Simulation summary

We ran r2SCAN+rVV10 on CH (space group Pnma) and found that its net moment is 0.00 μB/atom.

When Cs2Sn2Te3 (space group I213) is calculated with DFT-r2SCAN, the net moment is 0.00 μB/atom.

When K4Pt (space group P4/mcc) is calculated with r2SCAN+rVV10, the net moment is 0.00 μB/atom.

When Rb2CuOsO6 (space group I4/mmm) is calculated with r2SCAN+U, the net moment is 0.00 μB/atom.

We ran DFT-r2SCAN on Ti2Ni2Sn (space group P4_2/mnm) and found that its net moment is 0.00 μB/atom.

When MgAl2SiAs4 (space group I-4) is calculated with r2SCAN+rVV10, the net moment is 0.00 μB/atom.

We ran DFT-r2SCAN on Sr2Pd9Sb3 (space group C2/c) and found that its net moment is 0.00 μB/atom.

When Be3SeS2 (space group Imm2) is calculated with DFT-HSE06, the net moment is 0.00 μB/atom.